Simulation summary

Q: What does r²SCAN on HSE06 geometries give for Au incorporated on the Ga sublattice in wurtzite GaN [P6<sub>3</sub>mc, hexagonal] (charge -1, spin 1/2, about C3v symmetry, nucleus: Ga with 4 N at 1.95 to 1.96 Å, 5.19 Å from the atom with the most spin)?
A: The quadrupole coupling eQVzz/h of ⁶⁹Ga is 4.62 MHz and the net spin on the atom (in its Voronoi cell) is 0.000 electrons.